{"formula": "AgAlSeS", "sg": "I212121", "xc": "DFT (r2SCAN)", "calculated smallest direct gap [eV]": 2.104}
{"formula": "Na2PbGeO4", "sg": "P-3m1", "case": "at 4 GPa", "xc": "DFT-LDA", "DOS within ~0.2 eV of E_F [states/eV per atom]": 0.544}
{"formula": "ScAlO3 (scandium aluminate)", "sg": "C2/m", "case": "+4.5% biaxial strain in the (001) plane", "xc": "rigid-ion Morse (force field)", "strain energy [meV/atom]": 46.09, "mean in-plane stress σ_∥ (positive = tensile) [GPa]": 14.18}
{"formula": "Al4P3As", "sg": "Amm2", "xc": "DFT (PBE)", "B_0 [GPa]": 78}